When Cs2TeO3 (space group P321) is calculated with DFT-r2SCAN, the crystal density is 4.58 g/cc, the energy relative to the most stable decomposition products is -121 meV/atom and the energy of cohesion is 3.64 eV atom⁻¹.
When PtPd₃Ca₂As₃ (space group Imm2, No. 44) is calculated with DFT-r2SCAN, the crystal density is 7.66 g/cc, the energy relative to the most stable decomposition products is 17 meV/atom, the energy of cohesion is 4.30 eV atom⁻¹ and the electronic density of states at the Fermi level N(E_F) is 0.36 per eV per atom.
We ran DFT-r2SCAN on WNbTlO₆ (space group Ima2, No. 46) and found that its crystal density is 6.73 g/cc, its energy relative to the most stable decomposition products is -21 meV/atom and its energy of cohesion is 6.09 eV atom⁻¹.
We ran r²SCAN+U on Li2NiTiO4 (space group P2/c) and found that its crystal density is 4.35 g/cc and its energy relative to the most stable decomposition products is 13 meV/atom.
When demicheleite-(Br) (BiSBr) (space group Pnma, No. 62) is calculated with r²SCAN+rVV10, the crystal density is 6.50 g/cc, the energy relative to the most stable decomposition products is -41 meV/atom and the energy of cohesion is 3.02 eV atom⁻¹. Experiment gives BiSBr (Pnma) a density of 6.83 g/cm³ (298 K, X-ray).
When KTl2GaF6 (space group Fm-3m) is calculated with DFT-r2SCAN, the crystal density is 6.20 g/cc, the energy relative to the most stable decomposition products is 9 meV/atom and the energy of cohesion is 3.91 eV atom⁻¹.
We ran r²SCAN+rVV10 on LiSH (space group Ama2, No. 40) and found that its crystal density is 1.44 g/cc, its energy relative to the most stable decomposition products is -27 meV/atom and its energy of cohesion is 3.21 eV atom⁻¹. When LiSH (P42/mmc) is measured, the density is 1.38 g/cm³.
We ran r²SCAN+rVV10 on KAsO₂ (space group Pbcm, No. 57) and found that its crystal density is 3.50 g/cc, its energy relative to the most stable decomposition products is -53 meV/atom and its energy of cohesion is 4.13 eV atom⁻¹.
We ran DFT-r2SCAN on CuLu₂S₄ (space group Fd3̄m, No. 227) and found that its crystal density is 5.91 g/cc, its energy relative to the most stable decomposition products is 101 meV/atom, its energy of cohesion is 5.13 eV atom⁻¹ and its electronic density of states at the Fermi level N(E_F) is 0.49 per eV per atom.
We ran DFT-r2SCAN on HfLi₄Te₄ (space group P2/m, No. 10) and found that its crystal density is 4.88 g/cc, its energy relative to the most stable decomposition products is 103 meV/atom and its energy of cohesion is 3.44 eV atom⁻¹.
When KICl₂ (space group Pa3̄, No. 205) is calculated with r²SCAN+rVV10, the crystal density is 3.08 g/cc, the energy relative to the most stable decomposition products is 24 meV/atom and the energy of cohesion is 2.53 eV atom⁻¹.
When Sr₆Na₂₀P₃ (space group P3̄, No. 147) is calculated with DFT-r2SCAN, the crystal density is 1.54 g/cc, the energy relative to the most stable decomposition products is 76 meV/atom, the energy of cohesion is 1.72 eV atom⁻¹ and the electronic density of states at the Fermi level N(E_F) is 0.56 per eV per atom.
When LiMgPtSb (space group F-43m) is calculated with DFT-r2SCAN, the crystal density is 8.32 g/cc, the energy of cohesion is 3.35 eV atom⁻¹ and the electronic density of states at the Fermi level N(E_F) is 0.304 per eV per atom.
We ran DFT-r2SCAN on CoMgB (space group Pnma, No. 62) and found that its crystal density is 4.62 g/cc, its energy of cohesion is 4.35 eV atom⁻¹ and its electronic density of states at the Fermi level N(E_F) is 0.26 per eV per atom.
We ran DFT-r2SCAN on ThYP₂ (space group R3̄m, No. 166) and found that its crystal density is 6.60 g/cc, its energy relative to the most stable decomposition products is 6 meV/atom, its energy of cohesion is 6.02 eV atom⁻¹ and its electronic density of states at the Fermi level N(E_F) is 0.35 per eV per atom.
When cubic ZnC₂N₂ (space group P4̄3m, No. 215) is calculated with DFT-r2SCAN, the crystal density is 1.91 g/cc, the energy relative to the most stable decomposition products is 284 meV/atom and the energy of cohesion is 5.09 eV atom⁻¹. In the lab, ZnC2N2 (P-43m) shows a density of 1.852 g/cm³ (C3, cubic).